DFT results

PBE predicts that monoclinic Ti4W3IrSi8 (Pm, monoclinic) (12 GPa) has a DOS near E_F (about ±0.4 eV) of 0.585 states/eV per atom.
PBEsol predicts that rhombohedral Ta2MoCo9 (R3m, rhombohedral) ((0001) plane strained biaxially by -0.8%) has a DOS near E_F (about ±0.4 eV) of 0.968 states/eV per atom, an E_strained − E_unstrained of 2.770 meV atom⁻¹ and a mean in-plane stress σ_∥ (positive = tensile) of -4.819 GPa.
PBEsol predicts that hexagonal RhCu (P-6m2, hexagonal) has a DOS near E_F (about ±0.4 eV) of 1.267 states/eV per atom, a spin polarisation near the Fermi level of -4.80 % and a largest on-site spin moment of 0.112 μB.
LDA predicts that monoclinic Zr4Cr3N7 (C2/m, monoclinic) (uniaxial [100] strain of -1%) has a DOS near E_F (about ±0.4 eV) of 0.341 states/eV per atom, a spin polarisation near the Fermi level of 4.89 % and a largest on-site spin moment of 2.798 μB.